Computed values

crystal	space group	case	method	remark	result
InAl3As4	P-43m, cubic	substitutional Gd on the Al site (Gd_{Al}), an ordered alloy	r2SCAN	-	Bader charge of the Gd atom in charge state 0 1.69 e
cubic Sc2O3	Ia-3	Gd on Sc's site, on the 24d site with 6 O neighbours at a mean 2.12 Å	r2SCAN	this charge state isn't settled	Bader charge of the Gd atom in charge state +2 2.14 e